Formula; Symmetry; Case; Method; Remark; Result
thermal ALD of CuAl2 on Al-terminated θ-CuAl2(001) from [Cu(Me-amd)]2, then Al(C2H5)3; -; doses: 10 Pa for 2 s then 100 Pa for 10 s, with 5 s purges, Me-amd: N,N'-dimethylacetamidinate; a mean-field microkinetic model on r2SCAN+rVV10//rev-vdW-DF2 (worse than guessing on published processes); "this model missed its lab check; growth from the precursor alone may be false; the precursor already loosens a ligand as it lands; the model has no sink for the precursor's carbon, so any that stays limits growth; saturation is unsure, as dense layers rebuild the surface; no growth of CuAl2, with solid C favoured; that may be false, as this functional puts deposition too far uphill"; "net Al growth per cycle (300 °C) 0.013 atoms/nm²; net Cu growth per cycle (300 °C) 0.039 atoms/nm²"
the reaction NH3* + F* → NH2* + HF* on Mo/Si-terminated tetragonal MoSi2(110); -; -; RPBE//rev-vdW-DF2; -; activation barrier from the separately adsorbed reactants 1.34 eV
amorphous In-Ga-Zn oxide (In:Ga:Zn = 1:1:2); -; "O atom (neighbours Ga at 1.94 Å (which has 4 O), In at 2.10 Å (5 O), In at 2.16 Å (6 O); 1.68 Å from the defect) at an O vacancy (charge +2; the missing O was bonded to 4 In; nearest metals In at 2.3 Å, In at 2.4 Å, In at 2.4 Å, Zn at 2.8 Å and In at 3.3 Å)"; LAK with a full core hole on r2SCAN geometries; "such values missed their lab check; a learned potential made the glass; includes a lasting rearrangement of the glass"; "shift of the onset of the O K-edge absorption (relative to the same atom without the defect) -0.72 eV; shift of the centroid of the O K-edge absorption (relative to the same atom without the defect) -0.29 eV"
isolated Pt adatom on strained Ir(111) (in-plane ε_xx = ε_yy = −3%); -; -; RPBE; not checked against measurements; hopping diffusion barrier in the easiest direction 0.247 eV
wurtzite GaN; P63mc; Sn on Ga's site next to interstitial H, net spin 1 μB at charge +1 and 0 μB at charge 0, in a metastable form at charge 0; r2SCAN; one charge is never the lowest (negative U); "mass-weighted displacement ΔQ between the charge states (+1/0) 2.09 amu^½ Å; largest displacement of an atom between the charge states (+1/0) 0.28 Å"
HCl-induced cleavage of the In-O bond in the In(OH)2(H2O)-OZn(OH)(H2O)2 cluster model of an In, Ga, Zn or Sn oxide (e.g. IGZO or ITO), in aqueous solution; -; 3 further explicit waters, etchant at 1 mol/L, its parts already together, a path on which the metal first binds the new group; ωB97M-V/C-PCM//B3LYP-D4; "this method missed its lab check; the metal has fewer neighbors than in many solids, so may react far more easily than its film; the metal may hold too few waters; ωB97M-V's barriers on metals are below measured ones; forms with a further bridge, which can be much lower, were left out"; log10 of the Eyring rate per bond in s⁻¹ (25 °C, 1 mol/L of preassociated etchant) 7.1
amorphous GaZnO_x (Ga/Zn = 1/5); -; "O atom (bonded to 4 Zn; 2.99 Å from the defect) at interstitial H (charge +1; as a hydroxyl; nearest metals Zn at 2.5 Å, Zn at 2.5 Å, Zn at 2.6 Å, Zn at 2.8 Å and Zn at 2.9 Å)"; LAK on r2SCAN geometries; "such values missed their lab check; a learned potential made the glass; includes a lasting rearrangement of the glass"; quadrupole coupling C_Q of ¹⁷O 2.00 MHz
ZB GaAs; -; H–As complex (H_i–As_Ga), charge 0, spin 1/2, about C3v symmetry, nucleus: As with 1 H at 1.56 Å and 3 As at 2.52 Å, part of the defect, 2.52 Å from the atom with the most spin; PBEsol on HSE06 geometries; this charge is never the stable one; "quadrupole coupling eQVzz/h of ⁷⁵As -70.7 MHz; net spin on the atom (in its Voronoi cell) 0.102 electrons"
amorphous InGaZnO4 bearing OH, reconstructed and then loaded with 5.2 HF per square nanometre; -; recoil ejection of Zn(OH2) from the surface, kick along the outward normal to the group Zn(OH2) as a whole, which has 2 Zn-O and 2 Zn-F bonds to the surface and whose Zn lies 2.09 Å below the highest atom, 1.16 nm² cell at 0 K; HSE06 on r2SCAN geometries; "not checked against measurements; a learned potential made the glass"; frozen-atom removal energy (to take neutral Zn(OH2) far away with every atom frozen) 10.09 eV
amorphous InZnO_x (In/Zn = 1/2); -; "Zn atom (bonded to 4 O; 3.76 Å from the defect) at an O vacancy (charge +2; the missing O was bonded to 1 In and 3 Zn; nearest metals Zn at 1.8 Å, In at 2.5 Å, Zn at 2.5 Å, Zn at 2.6 Å and In at 3.3 Å)"; HSE06 on r2SCAN geometries; "such values missed their lab check; a learned potential made the glass; includes a lasting rearrangement of the glass"; quadrupole coupling C_Q of ⁶⁷Zn 25.1 MHz
4H-SiC; -; Pd substitutional on Si, 4H polytype, charge +1, spin 1/2, on the hexagonal site of Si, about C3v symmetry, nucleus: C with 3 Si at 1.88 to 1.90 Å and 1 Pd at 2.02 Å, 3.38 Å from the atom with the most spin, mean of 3 alike; DD-PBE0 on HSE06 geometries; -; "isotropic ¹³C hyperfine coupling a 2.93 MHz; axial ¹³C hyperfine coupling b (A∥ = a + 2b) 5.56 MHz; net spin on the atom (in its Voronoi cell) 0.051 electrons"
CF4 adsorbed on bare bixbyite Y2O3(111); -; coverage 0.52 per nm², intact; r2SCAN+rVV10; -; "net Bader charge on the adsorbate -0.03 e; vacuum level shift on adsorption -0.19 eV"